r2SCAN predicts that CsPbBi in #15 has a formation energy from the elements of -0.3 eV atom⁻¹.

r²SCAN+U predicts that Sr<sub>2</sub>UZrO<sub>6</sub> in #14 has a formation energy from the elements of -3.5 eV atom⁻¹.